DFT results

Al₂BeSe₃Te in P1, no. 1 | r2SCAN+rVV10 | shear modulus: 31 GPa | tensile modulus: 77 GPa
Hf2IrAuGe2 in P21/m | r2SCAN meta-GGA | shear modulus: 77 GPa | tensile modulus: 202 GPa